First-principles data

With harmonic transition-state theory on RPBE//rev-vdW-DF2, we obtain for the reaction MoHCp(CO)3* → MoH(cyclo[CCHCHCHCH])(CO)3* + H* on Mo(110) precovered with 11.4 H per nm² (1.75 nm² cell) (remark: it may split as it lands; the barrier may be far too high, as the path may not begin at the reactant's lowest pose; may be too fast, as any rise to the separated fragments isn't counted) a log10 of the forward rate constant in s⁻¹ (200 °C) of -5.2, a log10 of the forward rate constant in s⁻¹ (300 °C) of -2.0 and a log10 of the forward rate constant in s⁻¹ (400 °C) of 0.2.

Calculations on the reaction Ru(C6H6)(chd)* → Ru(C6H6)* + chd* on Ru(0001) precovered with 3.8 NH per nm² (1.59 nm² cell, chd: 1,3-cyclohexadiene) with harmonic transition-state theory on rev-vdW-DF2 (remark: this method missed its lab check on clean surfaces' barriers; only an estimate, as no saddle converged; may be too fast, as any rise to the separated fragments isn't counted) yield a log10 of the forward rate constant in s⁻¹ (200 °C) of -31.5, a log10 of the forward rate constant in s⁻¹ (300 °C) of -23.9, a log10 of the forward rate constant in s⁻¹ (400 °C) of -18.6 and a log10 of the reaction probability per collision from the gas (300 °C, if the layer doesn't block it) of -31.4.

With harmonic transition-state theory on rev-vdW-DF2, we obtain for the reaction Rh(EtCp)(chd)* + O* → Rh(cyclo[CH2CHCHCHCHCH])(EtCp)* + OH* on Rh(100) (chd: 1,3-cyclohexadiene) (remark: this method missed its lab check on barriers) a log10 of the forward rate constant in s⁻¹ (200 °C, per site at unit coverages) of -2.1, a log10 of the forward rate constant in s⁻¹ (300 °C, per site at unit coverages) of 0.6 and a log10 of the forward rate constant in s⁻¹ (400 °C, per site at unit coverages) of 2.4.

With harmonic transition-state theory on r²SCAN+rVV10//rev-vdW-DF2, we obtain for the reaction Ni(dmap)2* → Ni(CH3N(CH3)CH2C(CH3)O)(dmap)* + H* on Al/Ni-terminated NiAl(110) precovered with 4.9 C2H5 per nm² (1.64 nm² cell, dmap: 1-dimethylamino-2-propoxide) (remark: the same calculation in rev-vdW-DF2 missed its lab check on clean surfaces' barriers; the barrier may be too high, as the path starts above the reactants' lowest state; may be too fast, as any rise to the separated fragments isn't counted) a log10 of the forward rate constant in s⁻¹ (200 °C) of 2.0, a log10 of the forward rate constant in s⁻¹ (300 °C) of 3.8, a log10 of the forward rate constant in s⁻¹ (400 °C) of 5.2 and a log10 of the reaction probability per collision from the gas (300 °C, if the layer doesn't block it) of -7.4.

Calculations on the reaction Sc(Me-amd)Cp2* → Sc(Me-amd)(Cp)* + (Cp)* on Sc/Si-terminated ScSi(010) (axes c < a < b) (Me-amd: N,N'-dimethylacetamidinate) with harmonic transition-state theory on rev-vdW-DF2 (remark: this method missed its lab check on barriers; an adsorbate's ring lies on the surface, and has nearly left its metal) yield a log10 of the forward rate constant in s⁻¹ (200 °C) of 12.4, a log10 of the forward rate constant in s⁻¹ (300 °C) of 12.6 and a log10 of the forward rate constant in s⁻¹ (400 °C) of 12.7.

With harmonic transition-state theory on r²SCAN+rVV10//rev-vdW-DF2, we obtain for the reaction cyclo[CH(Si)CHCHCHCH]* → (Cp)* + Si* on Co/Si-terminated CoSi2(110) (remark: the same calculation in rev-vdW-DF2 missed its lab check on barriers) a log10 of the forward rate constant in s⁻¹ (200 °C) of 4.1, a log10 of the forward rate constant in s⁻¹ (300 °C) of 5.6, a log10 of the forward rate constant in s⁻¹ (400 °C) of 6.7 and a log10 of the backward rate constant in s⁻¹ (300 °C, per site at unit coverages) of 6.7.

With harmonic transition-state theory on r²SCAN+rVV10//rev-vdW-DF2, we obtain for bond scission in Ta(CH₃O)₅(NH₃)* to give Ta(CH₃O)₄(NH₃)* and CH₃O* on the N-terminated ε-TaN(101̄1) slab (remark: the same calculation in rev-vdW-DF2 missed its lab check on barriers; the barrier may be too low, as DFT didn't follow the whole path) a log10 of the forward rate constant in s⁻¹ (200 °C) of 12.7, a log10 of the forward rate constant in s⁻¹ (300 °C) of 12.8, a log10 of the forward rate constant in s⁻¹ (400 °C) of 12.8 and a log10 of the backward rate constant in s⁻¹ (300 °C, per site at unit coverages) of -1.8.

Calculations on the reaction CH2C(CH)NH* → CH2C(CH)N* + H* on Al/Cu-terminated θ-CuAl2(101) with harmonic transition-state theory on RPBE//rev-vdW-DF2 (remark: a pose that displaces a surface atom is lower) yield a log10 of the forward rate constant in s⁻¹ (200 °C) of 0.7, a log10 of the forward rate constant in s⁻¹ (300 °C) of 2.8 and a log10 of the forward rate constant in s⁻¹ (400 °C) of 4.4.

Calculations on CH₃CH₂OH* → CH₂CH₂OH* + H* on EtCp-precovered Ir(111) (1.9 EtCp/nm²) (A = 1.61 nm²) with harmonic transition-state theory on r²SCAN+rVV10//rev-vdW-DF2 (remark: the same calculation in rev-vdW-DF2 missed its lab check on clean surfaces' barriers) yield a log10 of the forward rate constant in s⁻¹ (200 °C) of 4.6, a log10 of the forward rate constant in s⁻¹ (300 °C) of 5.7, a log10 of the forward rate constant in s⁻¹ (400 °C) of 6.5 and a log10 of the backward rate constant in s⁻¹ (300 °C, per site at unit coverages) of 5.8.

Calculations on the surface reaction CH₂CCH_ads → CH₂_ads + CHC_ads at the Hf/N-terminated (100) surface of HfN with harmonic transition-state theory on r²SCAN+rVV10//rev-vdW-DF2 (remark: the same calculation in rev-vdW-DF2 missed its lab check on barriers) yield a log10 of the forward rate constant in s⁻¹ (200 °C) of 1.1, a log10 of the forward rate constant in s⁻¹ (300 °C) of 3.1, a log10 of the forward rate constant in s⁻¹ (400 °C) of 4.5 and a log10 of the backward rate constant in s⁻¹ (300 °C, per site at unit coverages) of 7.6.

With harmonic transition-state theory on r²SCAN+rVV10//rev-vdW-DF2, we obtain for Al(C5H5)Cl2* → AlCl₂* + C5H5* over Al/Rh-terminated RhAl(110) (remark: the same calculation in rev-vdW-DF2 missed its lab check on barriers; an adsorbate's ring lies on the surface, and has nearly left its metal) a log10 of the forward rate constant in s⁻¹ (200 °C) of 8.9, a log10 of the forward rate constant in s⁻¹ (300 °C) of 9.7 and a log10 of the forward rate constant in s⁻¹ (400 °C) of 10.2.

With harmonic transition-state theory on r²SCAN+rVV10//rev-vdW-DF2, we obtain for the surface step SiH₃N(CH₃)₂(ads) → N(CH₃)₂(ads) + SiH₃(ads) on Co/Si-terminated CoSi(100) with a preadsorbed acac coverage of 2.6 nm⁻² (1.56 nm² cell, acac: acetylacetonate) (remark: the same calculation in rev-vdW-DF2 missed its lab check on clean surfaces' barriers; it may split as it lands; the energy of spin polarization is rev-vdW-DF2's; only an estimate, as no saddle converged; the slab's lower magnetic state isn't used; may be too fast, as any rise to the separated fragments isn't counted) a log10 of the forward rate constant in s⁻¹ (200 °C) of -4.9, a log10 of the forward rate constant in s⁻¹ (300 °C) of -2.3 and a log10 of the forward rate constant in s⁻¹ (400 °C) of -0.5.

With harmonic transition-state theory on RPBE//rev-vdW-DF2, we obtain for C₂H₂* dissociation to 2 CH* on the Si termination of Mo₃Si(110), precovered with 17.7 Si per nm² (A = 1.35 nm²) (remark: the surface itself rearranges; the search may have missed a lower arrangement of the layer; the barrier may be too low, as DFT didn't follow the whole path) a log10 of the forward rate constant in s⁻¹ (200 °C) of -3.5, a log10 of the forward rate constant in s⁻¹ (300 °C) of -0.6, a log10 of the forward rate constant in s⁻¹ (400 °C) of 1.5 and a log10 of the reaction probability per collision from the gas (300 °C) of -1.6.

Calculations on the reaction SiH2I2* → SiH2I* + I* on Si-terminated PtSi(011) (axes b < a < c) precovered with 4.4 PF3 per nm² (A = 1.58 nm²) with harmonic transition-state theory on RPBE//rev-vdW-DF2 (remark: the layer has a lower arrangement that the search missed; the surface itself rearranges; the layer rearranges into a higher form than its reference, and a lower one may exist; the search may have missed a lower arrangement of the layer; the reactant is unbound in this method, so this means little) yield a log10 of the forward rate constant in s⁻¹ (200 °C) of -3.9, a log10 of the forward rate constant in s⁻¹ (300 °C) of -1.1 and a log10 of the forward rate constant in s⁻¹ (400 °C) of 0.9.

With harmonic transition-state theory on RPBE//rev-vdW-DF2, we obtain for the fragmentation of surface-bound SiH₃CH₃ into CH₃ and SiH₃ adsorbates on Si-terminated TaSi₂(101̄2) after preadsorption of 15.7 × 10¹⁴ F atoms/cm² (A = 1.53 nm²) (remark: the surface itself rearranges; the layer rearranges into a lower form than its reference; the layer has a lower arrangement that the search missed; the barrier may be too high, as the path starts above the reactants' lowest state; counts from the reactant's rearranged layer; the top may be too high, as its layer is in a higher form than the reactant's; the search may have missed a lower arrangement of the layer; may include a further rebuilding of the surface; the reactant is unbound in this method, so this means little) a log10 of the forward rate constant in s⁻¹ (200 °C) of -7.9, a log10 of the forward rate constant in s⁻¹ (300 °C) of -4.5 and a log10 of the forward rate constant in s⁻¹ (400 °C) of -2.0.

Calculations on the decomposition of surface-bound CH₃C(CH₃)NCHCH to surface-bound CH₃C(CH₃)N and C₂H₂ on aluminum-terminated Ni₂Al₃(101̄1) with harmonic transition-state theory on r²SCAN+rVV10//rev-vdW-DF2 (remark: the same calculation in rev-vdW-DF2 missed its lab check on barriers) yield a log10 of the forward rate constant in s⁻¹ (200 °C) of 6.4, a log10 of the forward rate constant in s⁻¹ (300 °C) of 7.9, a log10 of the forward rate constant in s⁻¹ (400 °C) of 9.0 and a log10 of the backward rate constant in s⁻¹ (300 °C, per site at unit coverages) of -2.7.

With harmonic transition-state theory on RPBE//rev-vdW-DF2, we obtain for the reaction Mo(cyclo[CCHCHCHCH])(Cp)* → Mo(Cp)* + cyclo[CCHCHCHCH]* on Si-terminated tetragonal MoSi2(112) (remark: an adsorbate's ring lies on the surface, and has nearly left its metal) a log10 of the forward rate constant in s⁻¹ (200 °C) of 11.5, a log10 of the forward rate constant in s⁻¹ (300 °C) of 11.9 and a log10 of the forward rate constant in s⁻¹ (400 °C) of 12.2.

With harmonic transition-state theory on optB88-vdW//rev-vdW-DF2, we obtain for the reaction SiCl4* → SiCl3* + Cl* on Si-terminated IrSi(011) (axes b < a < c) precovered with 2.5 CH2CHCH2 per nm² (A = 1.57 nm²) (remark: the same calculation in rev-vdW-DF2 missed its lab check on clean surfaces' barriers; the barrier may be too high, as the path starts above the reactants' lowest state; may be too fast, as any rise to the separated fragments isn't counted) a log10 of the forward rate constant in s⁻¹ (200 °C) of 1.0, a log10 of the forward rate constant in s⁻¹ (300 °C) of 3.0, a log10 of the forward rate constant in s⁻¹ (400 °C) of 4.4 and a log10 of the reaction probability per collision from the gas (300 °C, if the layer doesn't block it) of -8.5.

With harmonic transition-state theory on rev-vdW-DF2, we obtain for dissociative loss of Cl from Al(CH₃CH(CH₂)CH₃)2Cl* to Al(CH₃CH(CH₂)CH₃)2* + Cl* on Al/Cu-terminated η2-CuAl(001), with b < c < a (remark: this method missed its lab check on barriers) a log10 of the forward rate constant in s⁻¹ (200 °C) of 8.0, a log10 of the forward rate constant in s⁻¹ (300 °C) of 8.9, a log10 of the forward rate constant in s⁻¹ (400 °C) of 9.6, a log10 of the backward rate constant in s⁻¹ (300 °C, per site at unit coverages) of 10.4 and a log10 of the reaction probability per collision from the gas (300 °C) of 0.0.

With harmonic transition-state theory on optB88-vdW//rev-vdW-DF2, we obtain for NH₂NH(a) → NH₂(a) + NH(a) on the platinum (111) surface (remark: the same calculation in rev-vdW-DF2 missed its lab check on barriers) a log10 of the forward rate constant in s⁻¹ (200 °C) of 5.6, a log10 of the forward rate constant in s⁻¹ (300 °C) of 7.2, a log10 of the forward rate constant in s⁻¹ (400 °C) of 8.3 and a log10 of the backward rate constant in s⁻¹ (300 °C, per site at unit coverages) of -0.2.

With harmonic transition-state theory on optB88-vdW//rev-vdW-DF2, we obtain for the reaction Al(C2H5)3Br* → Al(C2H5)3* + Br* on Al-terminated D023-ZrAl3(110) (remark: the same calculation in rev-vdW-DF2 missed its lab check on barriers) a log10 of the forward rate constant in s⁻¹ (200 °C) of 8.9, a log10 of the forward rate constant in s⁻¹ (300 °C) of 9.7, a log10 of the forward rate constant in s⁻¹ (400 °C) of 10.2 and a log10 of the backward rate constant in s⁻¹ (300 °C, per site at unit coverages) of 7.0.

With harmonic transition-state theory on optB88-vdW//rev-vdW-DF2, we obtain for the reaction Ti(CH3)CpCl2* → TiCpCl2* + CH3* on Al-terminated Al3Ti(110) (remark: the same calculation in rev-vdW-DF2 missed its lab check on barriers) a log10 of the forward rate constant in s⁻¹ (200 °C) of 7.0, a log10 of the forward rate constant in s⁻¹ (300 °C) of 8.3 and a log10 of the backward rate constant in s⁻¹ (300 °C, per site at unit coverages) of 1.5.

With harmonic transition-state theory on RPBE//rev-vdW-DF2, we obtain for the dissociation of adsorbed CH₃OH into adsorbed CH₂OH and H on the Si/Ti-terminated Ti₅Si₃(0001) surface (remark: the program warned about an electronic state) a log10 of the forward rate constant in s⁻¹ (200 °C) of 3.7, a log10 of the forward rate constant in s⁻¹ (300 °C) of 5.1, a log10 of the forward rate constant in s⁻¹ (400 °C) of 6.2, a log10 of the backward rate constant in s⁻¹ (300 °C, per site at unit coverages) of -6.0 and a log10 of the reaction probability per collision from the gas (300 °C) of -7.0.

Calculations on SiCl₃I* → SiCl₂I* + Cl* on the Ni/Si-terminated NiSi(010) surface (lattice parameters b < a < c) with harmonic transition-state theory on rev-vdW-DF2 (remark: this method missed its lab check on barriers; only an estimate, as no saddle converged) yield a log10 of the forward rate constant in s⁻¹ (200 °C) of 10.5, a log10 of the forward rate constant in s⁻¹ (300 °C) of 10.8, a log10 of the forward rate constant in s⁻¹ (400 °C) of 11.0, a log10 of the backward rate constant in s⁻¹ (300 °C, per site at unit coverages) of -1.0 and a log10 of the reaction probability per collision from the gas (300 °C) of -0.8.